Crystal & Space group & Method & Result \\
\hline
Ga$_2$PdY$_2$ & P4/mbm & r²SCAN & average QTAIM atomic volume of Y 16.5 Å^3; average QTAIM atomic volume of Pd 26.9 Å^3; average QTAIM atomic volume of Ga 22.6 Å^3 \\
BBrCl$_4$La$_4$ & C2/m & r²SCAN+rVV10 & average QTAIM atomic volume of La 24.2 Å^3; average QTAIM atomic volume of B 24.7 Å^3; average QTAIM atomic volume of Br 39.6 Å^3; average QTAIM atomic volume of Cl 33.2 Å^3 \\
Ba$_2$BiCdSb & Cmc2$_1$ & r²SCAN+rVV10 & average QTAIM atomic volume of Ba 31.3 Å^3; average QTAIM atomic volume of Cd 27.1 Å^3; average QTAIM atomic volume of Bi 50.4 Å^3; average QTAIM atomic volume of Sb 52.9 Å^3 \\
GePdPt$_6$ & Fmmm & r²SCAN & average QTAIM atomic volume of Pd 13.7 Å^3; average QTAIM atomic volume of Pt 16.0 Å^3; average QTAIM atomic volume of Ge 12.2 Å^3 \\
F$_5$Lu$_3$O$_2$ & Pnma & r²SCAN & average QTAIM atomic volume of Lu 11.4 Å^3; average QTAIM atomic volume of O 12.7 Å^3; average QTAIM atomic volume of F 12.5 Å^3 \\
C$_{11}$H$_{14}$N$_2$O$_6$S & P2$_1$ & r²SCAN+rVV10 & average QTAIM atomic volume of C 9.0 Å^3; average QTAIM atomic volume of H 5.2 Å^3; average QTAIM atomic volume of O 17.2 Å^3; average QTAIM atomic volume of N 14.9 Å^3; average QTAIM atomic volume of S 5.5 Å^3 \\
C$_{16}$H$_{12}$ClNOS & P$\bar{1}$ & r²SCAN+rVV10 & average QTAIM atomic volume of C 10.5 Å^3; average QTAIM atomic volume of H 6.1 Å^3; average QTAIM atomic volume of O 16.7 Å^3; average QTAIM atomic volume of N 14.1 Å^3; average QTAIM atomic volume of S 25.0 Å^3; average QTAIM atomic volume of Cl 30.7 Å^3 \\
Cr$_2$Ni$_9$Pd & P4/mmm & r²SCAN & average QTAIM atomic volume of Cr 9.8 Å^3; average QTAIM atomic volume of Ni 11.3 Å^3; average QTAIM atomic volume of Pd 14.5 Å^3 \\
Ba$_4$Br$_2$GeSe & P2/m & r²SCAN+rVV10 & average QTAIM atomic volume of Ba 30.9 Å^3; average QTAIM atomic volume of Ge 50.2 Å^3; average QTAIM atomic volume of Se 44.2 Å^3; average QTAIM atomic volume of Br 44.0 Å^3 \\
Fe$_{17}$O$_{18}$ & P$\bar{1}$ & r²SCAN+U & average QTAIM atomic volume of Fe 9.0 Å^3; average QTAIM atomic volume of O 11.6 Å^3 \\
C$_4$Ca$_2$Ni & Ibam & r²SCAN & average QTAIM atomic volume of Ca 12.8 Å^3; average QTAIM atomic volume of Ni 12.9 Å^3; average QTAIM atomic volume of C 14.9 Å^3 \\
Nb$_2$Se$_8$TaV & R3m & r²SCAN+rVV10 & average QTAIM atomic volume of Ta 13.9 Å^3; average QTAIM atomic volume of Nb 13.8 Å^3; average QTAIM atomic volume of V 10.3 Å^3; average QTAIM atomic volume of Se 26.5 Å^3 \\